amorphous HfO2 with 6.7 OH per nm², reaction O-[C6H12BO2]* + HfCl4 → O-HfCl3* + [C6H12BO2]Cl at a full inhibitor layer of pinacolborane (bound by HBpin + H* → BC6H12O2* + H2; 3.3 per nm²), 1.19 nm² cell, gas at 10 Pa by transition-state theory on HSE06-D3(BJ)//r2SCAN+rVV10 (remark: not checked against measurements; a surface atom is drawn up, over an unknown barrier; an unconfirmed saddle; includes a rearrangement of the surface; one patch of a glass that a learned potential made; other bonds change too; the top may be a constrained point on the way into the layer; with estimated vibrations) -> kB T² d ln k/dT for the reaction from the adsorbed state at 250 °C 1.54 eV, decadic logarithm of the rate coefficient in s⁻¹ for reaction out of the adsorbed state at 250 °C -3.4, log10 of the rate constant of the reverse reaction in s⁻¹ at 250 °C 1.3, lg of the reactive collision probability at the surface at 250 °C -16.0
bare Ru(10-10), reaction MoF6 → MoF5* + F*, 0.92 nm² cell, gas at 10 Pa by transition-state theory on optB88-vdW//r2SCAN+rVV10 (remark: r2SCAN+rVV10 missed its lab check on sticking probabilities; its electronic state is in doubt; r2SCAN+rVV10's magnetism here may be an artefact) -> kB T² d ln k/dT for the reaction from the adsorbed state at 250 °C 0.17 eV, decadic logarithm of the rate coefficient in s⁻¹ for reaction out of the adsorbed state at 250 °C 11.7, log10 of the rate constant of the reverse reaction in s⁻¹ at 250 °C 6.1, lg of the reactive collision probability at the surface at 250 °C 0.0
amorphous SiO₂ film surface with an areal OH density of 4.1/nm², reaction [C6H6O3P]* + Ru(tmm)(CO)3 → [C6H6O3P]Ru(tmm)(CO)2* + CO (Ru(tmm)(CO)3 = tricarbonyl(trimethylenemethane)ruthenium) at a full inhibitor layer of phenylphosphonic acid (bound by PhPO3H2 + OH* → PC6H6O3* + H2O; 3.4 per nm²), supercell area 1.45 nm², p_gas = 10 Pa by transition-state theory on optB88-vdW//r2SCAN+rVV10 (remark: not checked against measurements; an unconfirmed saddle; one patch of a glass that a learned potential made; the slab has a lower form; with estimated vibrations) -> kB T² d ln k/dT for the reaction from the adsorbed state at 250 °C 1.70 eV, decadic logarithm of the rate coefficient in s⁻¹ for reaction out of the adsorbed state at 250 °C -4.5, log10 of the rate constant of the reverse reaction in s⁻¹ at 250 °C 9.5, lg of the reactive collision probability at the surface at 250 °C -16.0
clean (111) surface of copper, reaction Ru(tmm)(CO)3 → Ru(CO)3* + tmm* (Ru(tmm)(CO)3 = tricarbonyl(trimethylenemethane)ruthenium) at a full inhibitor layer of butyltrihydroxysilane (bound by Si(nBu)(OH)3 → SiC4H11O3* + ½ H2; 5.4 per nm²), less one molecule per cell,, supercell area 1.48 nm², p_gas = 10 Pa by transition-state theory on rev-vdW-DF2//r2SCAN+rVV10 (remark: not checked against measurements; a lower path may exist; a surface atom is drawn up, over an unknown barrier; from a constrained structure, not a true saddle; its electronic state is in doubt; the inhibitors move aside, over an unknown barrier; the reference layer relaxed to a lower form; with estimated vibrations) -> kB T² d ln k/dT for the reaction from the adsorbed state at 250 °C 4.05 eV, decadic logarithm of the rate coefficient in s⁻¹ for reaction out of the adsorbed state at 250 °C -25.7, lg of the reactive collision probability at the surface at 250 °C -41.2
TiN(111) fully covered by NH groups sitting where the next N atoms would be, reaction Ru(dmbd)(CO)3 → Ru(dmbd)(CO)2* + CO (Ru(dmbd)(CO)3 = tricarbonyl(2,3-dimethylbutadiene)ruthenium), supercell area 0.93 nm², p_gas = 10 Pa by transition-state theory on optB88-vdW//r2SCAN+rVV10 (remark: r2SCAN+rVV10 missed its lab check on sticking probabilities; the saddle may be that of another motion) -> kB T² d ln k/dT for the reaction from the adsorbed state at 250 °C 1.45 eV, decadic logarithm of the rate coefficient in s⁻¹ for reaction out of the adsorbed state at 250 °C 0.4, lg of the reactive collision probability at the surface at 250 °C -11.2
clean (110) surface of tungsten, reaction LaCp3 → C15H14La* + H* (by C-H scission; LaCp3 = tris(cyclopentadienyl)lanthanum) at a full inhibitor layer of aniline (bound by aniline → C6H6N* + ½ H2; 2.7 per nm²), less one molecule per cell,, supercell area 1.48 nm², p_gas = 10 Pa by transition-state theory on r2SCAN+rVV10 (remark: not checked against measurements; with estimated vibrations) -> kB T² d ln k/dT for the reaction from the adsorbed state at 250 °C 0.49 eV, log10(A / s⁻¹) for the reaction from the adsorbed state at 250 °C 13.1, decadic logarithm of the rate coefficient in s⁻¹ for reaction out of the adsorbed state at 250 °C 8.4, log10 of the rate constant of the reverse reaction in s⁻¹ at 250 °C 3.3, lg of the reactive collision probability at the surface at 250 °C 0.0